Relaxed structures from a DFT study of the aqueous cleavage of the Si-N bond of SiH(OH)2-NHSiH3 (a cluster model of silicon nitride) by HF with HCl; 3 further explicit waters, its parts already together

They can include metastable forms and fragments. Learned potentials proposed many of the starting structures.

The reactants' complex (1 Cl, 1 F, 15 H, 1 N, 5 O and 2 Si atoms, singlet), relaxed in B3LYP-D4 in a continuum of water:
25
pbc="F F F"
O -0.845 0.801 -1.965
Si -1.518 -0.393 -1.113
O -0.952 -1.888 -1.369
N -1.202 -0.031 0.665
Si -2.389 -0.647 1.914
F -0.336 2.647 0.944
Cl 2.091 -2.175 -1.46
O 1.436 -0.837 1.276
O 1.852 1.765 0.548
O 1.822 0.886 -2.043
H 0.147 0.891 -2.047
H -2.974 -0.377 -1.278
H 0.03 -2.055 -1.412
H -0.247 -0.404 0.917
H -3.638 0.107 1.701
H -2.55 -2.088 1.64
H -1.778 -0.382 3.229
H 1.661 -1.342 2.073
H -1.087 1.001 0.779
H 1.751 -1.371 0.507
H 1.82 0.861 0.948
H 0.633 2.294 0.766
H 1.931 1.582 -0.421
H 2.059 -0.071 -1.972
H 2.284 1.226 -2.826

The products' complex (1 Cl, 1 F, 15 H, 1 N, 5 O and 2 Si atoms, singlet), relaxed in B3LYP-D4 in a continuum of water:
25
pbc="F F F"
O 1.173 -1.634 -0.707
Si 2.295 -0.653 -1.349
O 2.385 0.818 -0.668
N -0.932 1.626 0.887
Si -0.868 2.134 -0.871
F 3.742 -1.373 -1.182
Cl 1.899 1.224 2.315
O -1.523 -1.91 -1.385
O -2.024 -0.938 1.099
O 0.567 -1.611 1.836
H 0.983 -1.654 0.288
H 2.067 -0.51 -2.788
H -1.437 2.309 1.468
H -1.423 0.701 1.011
H 0.136 3.207 -0.957
H -2.231 2.606 -1.183
H -0.509 0.93 -1.635
H 2.304 0.947 0.314
H 0.014 1.517 1.329
H -0.549 -1.815 -1.283
H -1.766 -1.268 -2.07
H -1.985 -1.322 0.184
H -2.897 -1.153 1.459
H 0.972 -0.767 2.139
H -0.393 -1.411 1.75

An intermediate (1 Cl, 1 F, 15 H, 1 N, 5 O and 2 Si atoms, singlet), relaxed in B3LYP-D4 in a continuum of water:
25
pbc="F F F"
O 0.521 -0.822 1.914
Si -0.385 0.606 1.941
O -1.739 0.693 0.994
N 0.799 1.15 0.334
Si 0.836 2.901 -0.055
F -1.259 0.146 3.315
Cl -1.304 0.552 -2.16
O 1.392 -1.132 -2.26
O -1.881 -2.297 -0.941
O 0.555 -2.382 -0.176
H 0.334 -1.413 2.661
H 0.154 1.81 2.604
H -1.651 0.735 0.018
H 0.491 0.63 -0.5
H -0.547 3.411 0.026
H 1.698 3.543 0.959
H 1.393 3.09 -1.411
H -2.515 -2.215 -0.21
H 1.746 0.811 0.54
H 0.585 -0.594 -2.436
H 1.482 -1.721 -3.026
H -0.448 -2.424 -0.419
H -1.854 -1.404 -1.361
H 0.616 -1.767 0.629
H 0.984 -1.907 -0.98
